With r2SCAN, we obtain for MAX-phase Mn2GaC an average volume per atom of 11.3 Å^3/atom.

With r2SCAN, we obtain for Ge3 La2 V2 (P2/m) an average volume per atom of 21.5 Å^3/atom.

With r2SCAN, we obtain for As1 B1 Si2 (Pna2_1) an average volume per atom of 16.2 Å^3/atom.

Calculations on BaSrIn2Se5 (Pbca) with r2SCAN yield an average volume per atom of 30.6 Å^3/atom.

Calculations on Co1 Fe1 Si1 Ti2 (P1) with r2SCAN yield an average volume per atom of 13.0 Å^3/atom.

Calculations on C3 Ca1 Pd5 (P-3) with r2SCAN yield an average volume per atom of 13.8 Å^3/atom.

Calculations on B6 Ba1 O1 (P4/mmm) with r2SCAN yield an average volume per atom of 11.5 Å^3/atom.

With r2SCAN, we obtain for Ge1 Ti5 (Cmmm) an average volume per atom of 16.9 Å^3/atom.